Calculated properties

1. gas-phase ion-pair formation e⁻ + Si(NH2)(OMe) → Si(OMe)⁺ + NH2⁻ + e⁻: B2GP-PLYP-D3(BJ)//ωB97X-D3(BJ) (remark: not checked against measurements) thermochemical threshold at 0 K 9.90 eV
2. the gas-phase reaction RuOF → RuF + O: a collision-limit estimate on r2SCAN-D4//PBE0-D3(BJ) with Lindemann falloff (remark: not checked against measurements; a ground state's spin is unsure; spin-orbit coupling is treated only roughly) log10 of the upper-bound first-order rate constant (s⁻¹) at 300 °C under 100 Pa of N2 -38.7
3. amorphous InGaZnO4 surface with OH at an areal density of 6.9 nm⁻², surface Ga atom (bonded to 3 O, and to N of the adsorbate; 1.0 Å below the adsorbate-free surface's top heavy atom) beside reacted Zr(NMe2)4 (turned into C8H25N4Zr (with H from the slab, on Ga and O)), surface coverage 0.86 nm⁻²: r2SCAN ΔSCF on r2SCAN+rVV10 geometries (remark: its lab check passed, but had no case like this; one small patch, and a learned potential made the glass; the surface is metastable, as it has a lower form; its calibration, in a metal, may not carry over; other products may be lower) Ga 2p3/2 XPS binding energy referred to the vacuum level of the surface before adsorption and calibrated to a single measured peak 1121.92 eV
4. amorphous multicomponent oxide with In, Ga and Zn cations in a mole ratio of 3:1:1, Zn atom (neighbours O at 1.97, 2.00, 2.10 and 2.18 Å; H at 1.70 Å; nearest metal In at 3.16 Å; 1.7 Å from the defect) at interstitial H (charge 0; as H on metal; nearest metals Zn at 1.7 Å, Zn at 2.0 Å, In at 2.9 Å, In at 3.0 Å and In at 3.2 Å): r2SCAN (remark: a learned potential made the glass; the structure isn't a minimum in HSE06; the isotropic part lacks core polarization; this form is never the stable one in HSE06) isotropic value of the ⁶⁷Zn hyperfine A tensor 16.6 MHz, ⁶⁷Zn hyperfine principal value (smallest in magnitude) 1.5 MHz, principal ⁶⁷Zn hyperfine coupling constant of intermediate magnitude 10.5 MHz, largest-magnitude principal value of the ⁶⁷Zn hyperfine tensor 37.9 MHz
5. α-cristobalite SiO2(101) with 4.9 single silanols per nm², reaction O-Hf(C5H5)(NMe2)2* + H2O → O-Hf(C5H5)(NMe2)(OH)* + HNMe2 (co-reactant's ligand exchange; following O-H* + HfCp(NMe2)3 → O-Hf(C5H5)(NMe2)2* + HNMe2; the grafted Hf is bonded to one O of the surface), 1.63 nm² cell: HSE06-D3(BJ)//r2SCAN+rVV10 (remark: not checked against measurements) pre-reaction adsorption energy, negative when bound -0.76 eV, reaction energy ΔE, separated reactants → separated products -0.65 eV, ΔE_rxn from the separated reactants to the adsorbed products, prior to desorption -0.92 eV, E_des of the gaseous product 0.27 eV
6. amorphous In-Ga-Zn oxide (In:Ga:Zn = 5:1:6), Zn atom (neighbours O at 1.93, 1.94, 1.96 and 2.03 Å; nearest metal Zn at 2.91 Å; 4.52 Å from the defect) at interstitial H (charge 0; as H on metal; nearest metals Zn at 1.7 Å, In at 2.3 Å, In at 2.5 Å, In at 3.1 Å and Zn at 3.2 Å): r2SCAN (remark: a learned potential made the glass; the structure isn't a minimum in HSE06; the isotropic part lacks core polarization; this form is never the stable one in HSE06) isotropic value of the ⁶⁷Zn hyperfine A tensor -3.6 MHz, ⁶⁷Zn hyperfine principal value (smallest in magnitude) -2.2 MHz, principal ⁶⁷Zn hyperfine coupling constant of intermediate magnitude -3.3 MHz, largest-magnitude principal value of the ⁶⁷Zn hyperfine tensor -5.3 MHz
7. gas-phase dissociative ionization e⁻ + CoMe(CO)4 → CoMe(CO)3 + CO⁺ + 2 e⁻: PBE0-D3(BJ)//ωB97X-D3(BJ) (remark: not checked against measurements; a ground state's spin is unsure) thermochemical threshold at 0 K 15.23 eV
8. Si-I, carbon–gold complex (C_i–Au_Si), charge 0, spin 3/2, about Cs symmetry, nucleus: Si with 3 Si at 2.34 to 2.35 Å and 1 Au at 2.49 Å, 5.06 Å from the atom with the most spin, mean of 2 alike: PBEsol on HSE06 geometries (remark: a state with opposed spins is lower; the ground state is unsure; not a gapped ground state in this method; the isotropic part lacks core polarization) isotropic HFCC of ²⁹Si -31.4 MHz, anisotropic ²⁹Si hyperfine constant b (A∥ = a + 2b) -7.69 MHz
9. 4H-SiC (space group P6_3mc, hexagonal), silicon-site lanthanum (La_Si), site 2a, first coordination shell 4 × C, average site–C distance 1.88 Å: r2SCAN Q_Bader(La), q = +2 1.71 e, Q_Bader(La), q = 0 1.65 e, Q_Bader(La), q = -1 1.62 e
10. C (space group Fd-3m, cubic), 90° Shockley partial, Burgers vector 1/6⟨112⟩, line along ⟨110⟩, glide plane (111), core structure: glide set, with the double-period reconstruction, dipole array with cores 12 Å apart: HSE06 on r2SCAN geometries (remark: not checked against measurements) E_core + Eel + ESF per unit length of dislocation 2.030 eV/Å
11. cleavage of adsorbed Zn(C2H5)(hfac) into surface-bound Zn(C2H5) and hexafluoroacetylacetonate fragments on Ru(0001), hfac: hexafluoroacetylacetonate: harmonic transition-state theory on rev-vdW-DF2 (remark: this method missed its lab check on barriers; the saddle has no imaginary mode on a rigid slab) log10 kf(200 °C) in s⁻¹ 12.1, log10 kf(300 °C) in s⁻¹ 12.3, log10 kf(400 °C) in s⁻¹ 12.4, 300 °C reverse rate constant per site at unit coverages, log10(k/s⁻¹) 10.9, reactive sticking coefficient at 300 °C (log10) 0.0
12. the reaction CH3CH(CH3)O* → CH3C(CH3)O* + H* on Al-terminated γ-TiAl(110): r2SCAN+rVV10//rev-vdW-DF2 (remark: not checked against measurements; the slab's lower magnetic state isn't used) ΔEr (each adsorbed species calculated separately) 0.16 eV
13. SbFBr⁺ + F + 2e⁻ channel in electron ionization of gaseous SbF2Br: ωB97M-V//ωB97X-D3(BJ) (remark: not checked against measurements) thermochemical threshold at 0 K 13.07 eV
14. gas-phase reaction cyclo[C(CH2CH3)CH2CH2CHCHCH] → cyclo[C(CH2)CH2CH2CHCHCH] + CH3: CCSD(T)//PBE0-D3(BJ) ΔH_298K of reaction 285.7 kJ mol⁻¹
15. hcp Ti, vacancy-assisted diffusion of substitutional silicon on titanium sites, path: the lowest for long-range travel within one plane: RPBE migration energy barrier 1.04 eV
16. an isolated pair of neutral Mo and Pb atoms, lowest electronic state found, relative to the separate atoms: scalar-relativistic ωB97M-V (remark: not checked against measurements; lacks spin-orbit coupling, which matters here) pair potential V(r) at r = 1.1 Å 190.6 eV, pair potential V(r) at r = 1.2 Å 126.8 eV, pair potential V(r) at r = 1.3 Å 85.31 eV, pair potential V(r) at r = 1.4 Å 57.84 eV, pair potential V(r) at r = 1.5 Å 39.16 eV, pair potential V(r) at r = 1.6 Å 26.27 eV
17. GaN(0001) with H2O adsorbed on a quarter of the first-layer Ga atoms and OH on all the others: PBEsol ΔSCF on r2SCAN+rVV10 geometries (remark: its lab check passed, but had no case like this; the slab has an unscreened polarization field; the surface is metastable, as it has a lower form; its calibration, in a metal, may not carry over) Ga 2p3/2 core-level binding energy of an interior atom about 6 Å below the surface (relative to vacuum, calibrated against one experimental peak) 1122.02 eV
18. alpha-Ge, zirconium substitutional (Zr_Ge), charge-neutral defect, Zr displaced from the lattice site after relaxation: PBEsol (remark: from a small supercell, whose images affect the defect strongly) length of each of the 3 shortest Zr–Ge contacts, counting neighbors of Zr and of its unrelaxed position 2.57 Å, Zr–Ge distance (4th nearest Ge among the neighbors of Zr and of its original site) 2.92 Å, zirconium–germanium separation for the 5th to 7th nearest Ge atoms in the combined coordination environment of Zr and its original site 3.16 Å
19. the gas-phase dissociative electron attachment e⁻ + AlCl(OiPr) → AlCl⁻ + OiPr: r2SCAN-D4//ωB97X-D3(BJ) (remark: not checked against measurements) thermochemical threshold at 0 K 2.69 eV
20. nitrogen dangling bond with two Si back-bond neighbors near the interface between nitrided SiO2 and Si(001), 2.0 Å into the a-SiO2 from interface 2: HISS (remark: one site in one model; the same calculation in HSE06 missed its lab check) Fermi energy relative to the Si VBM at which charge states 0 and -1 are equally stable 0.05 eV
21. gas-phase dissociation Ru(CO)2(PMe3)⁺ → Ru(CO)2⁺ + PMe3: ωB97M-V//ωB97X-D3(BJ) (remark: not checked against measurements; far from the other functionals) ΔE_diss(0 K) 2.96 eV
22. gaseous InH(OtBu), name: (tert-butoxo)hydridoindium: ωB97M-V//ωB97X-D3(BJ) (remark: not checked against measurements) vertical IP 7.67 eV, adiabatic IP 6.65 eV, electron affinity at the fixed neutral geometry 1.36 eV, electron affinity (adiabatic) 1.86 eV, anion vertical electron detachment energy (VEDE) 2.28 eV
23. amorphous Ga-Zn oxide (Ga:Zn = 5:1), Ga atom (bonded to 5 O at 1.86 to 2.02 Å), defect-free, quenched sample 1: HSE06 on r2SCAN geometries (remark: such values missed their lab check; a learned potential made the glass) nuclear quadrupole coupling constant C_Q of ⁷¹Ga 15.5 MHz
24. the reaction Ir(CH2CHCH2)2* + O* → Ir(CH2CHCH2)(CH2CCH2)* + OH* on Ir(211): r2SCAN+rVV10//rev-vdW-DF2 (remark: this method puts whole depositions too far uphill) ΔEr (each adsorbed species calculated separately) -0.18 eV